First-principles data

* K2Mn4O9 [P42/m]: PBE+U formation energy -1.6 eV/atom
* CuSbTe2 [R3m]: DFT (PBE) formation energy 0.1 eV/atom